{"compound": "amorphous InGaZnO4 of low density (5.53 g/cm³)", "system": "O atom (bonded to 1 In, 1 Ga and 2 Zn; 2.81 Å from the defect) at interstitial H (charge -1; as H on metal; nearest metals Zn at 1.6 Å, Zn at 1.7 Å, Zn at 2.5 Å, Zn at 2.9 Å and Zn at 3.1 Å)", "method": "r2SCAN", "remark": "such values missed their lab check; a learned potential made the glass; usually not the lowest form at this charge; includes a lasting rearrangement of the glass", "quadrupole coupling C_Q of ¹⁷O [MHz]": 3.72, "field-gradient asymmetry η": 0.67}
{"compound": "amorphous indium gallium zinc oxide with an atomic ratio of In:Ga:Zn = 3:2:1", "system": "O atom (bonded to 1 In, 1 Ga and 1 Zn; 2.55 Å from the defect) at an O vacancy holding two H (charge 0; as two H on metals; the missing O was bonded to 2 In and 1 Zn; nearest metals In at 2.0 Å, Zn at 2.3 Å, In at 2.4 Å, Ga at 2.8 Å and Ga at 3.4 Å)", "method": "HSE06 on r²SCAN geometries", "remark": "such values missed their lab check; a learned potential made the glass", "quadrupole coupling C_Q of ¹⁷O [MHz]": 5.69}
{"compound": "amorphous indium gallium zinc oxide with an atomic ratio of In:Ga:Zn = 3:1:2", "system": "O atom (bonded to 1 In and 3 Zn at 1.97 to 2.14 Å), defect-free quenched configuration #7", "method": "r2SCAN", "remark": "such values missed their lab check; a learned potential made the glass; the sign means little, as η is near 1", "quadrupole coupling C_Q of ¹⁷O [MHz]": 2.12, "field-gradient asymmetry η": 0.90}